First-principles data

compound & symmetry & system & functional & result \\
\hline
TiSi2 & Fddd & randomly placed Hf atoms on Ti sites, 24.8 per 100 lattice sites, or 74% of the Ti sites & PBEsol & typical Ti–Ti nearest-neighbor distance 3.30 Å; typical interatomic distance from titanium to the closest hafnium atom 3.27 Å; typical interatomic distance from titanium to the closest silicon atom 2.58 Å; typical Hf–Hf nearest-neighbor distance 3.27 Å; typical interatomic distance from hafnium to the closest silicon atom 2.64 Å; typical Si–Si nearest-neighbor distance 2.55 Å \\
Ru & P6_3/mmc & randomly placed Ti atoms on Ru sites, concentration of 3.1 per 100 host sites & PBEsol & typical Ti–Ti nearest-neighbor distance 3.71 Å; typical interatomic distance from titanium to the closest ruthenium atom 2.64 Å; typical Ru–Ru nearest-neighbor distance 2.61 Å \\